USr₂Na₂S₆ (space group C2/m, no. 12) by r2SCAN+rVV10 => electric field gradient Vzz at Na -0.48 ×10²¹ V/m², asymmetry parameter of the electric field gradient at Na 0.46, Na NQCC (absolute value) 1.21 MHz, Na NQR frequency ν_NQR (highest line) 0.628 MHz, electric field gradient Vzz at Sr 3.50 ×10²¹ V/m², asymmetry parameter of the electric field gradient at Sr 0.02
La2Pt3Al4Si2 (space group Cmmm) by r2SCAN => electric field gradient Vzz at La 7.91 ×10²¹ V/m², asymmetry parameter of the electric field gradient at La 0.31, La NQCC (absolute value) 39.4 MHz, La NQR frequency ν_NQR (highest line) 8.36 MHz, electric field gradient Vzz at Si 2.90 ×10²¹ V/m², asymmetry parameter of the electric field gradient at Si 0.22